Simulation summary

crystal, symmetry, system, method, remark, formation energy from the elements [eV atom⁻¹]
Fe4NiPtB6, C2/m, 2 + 2 superlattice, MACE-MPA-0 (machine-learned potential), -, -0.2
ordered Hf0.25Zr0.25Ti0.5Ge, "Pmm2, no. 25", 1 + 1 superlattice, PBE, -, -0.5
TaWSiGe, Pmm2, 1 + 1 superlattice, PBE, -, -0.1
TaSb2, "C2/m, no. 12", -, r2SCAN+rVV10, doubtful: it includes the strain energy of another functional's geometry, -0.2
ordered TaTiSi1.5Ge0.5, "Pmm2, no. 25", 2 + 2 superlattice, PET-MAD-S 1.6 (machine-learned potential), -, -0.4
ordered InMg0.5Zn0.5SiN3, "P1, no. 1", 2 + 2 superlattice, PET-OMat-S+D3(BJ) (machine-learned potential), -, -0.8
ThZn2, "P6/mmm, no. 191", -, r2SCAN+SOC, doubtful: it includes the strain energy of another functional's geometry, -0.3
Al3SbAs2, "P3m1, no. 156", -, PET-OMAD-S (machine-learned potential), -, -0.3